Formula & Symmetry & Method & Remark & Formation energy referenced to the P2 phases of Sc2TaNbO8 and Y2TaNbO8 [meV per atom] \\
\hline
YScTaNbO8 & P2 & LDA & doubtful: it includes the strain energy of another functional's geometry & 27.83 \\